substitutional P on Ti sites at the (101) twin boundary in C54 TiSi$_2$, 2.49 solute atoms per nm², with a the shortest axis and c the longest
functional: r²SCAN
remark: the solute changed the boundary's structure
shortest P-Si distance: 2.31 Å
shortest P-Ti distance: 2.61 Å
Bader charge of the P solute: -1.32 e
expansion normal to the boundary, relative to the clean one: 0.08 Å